We ran HSE06 on trigonal InAl$_5$Sb$_6$ (space group P3m1) and found that its computed band gap is 1.20 eV.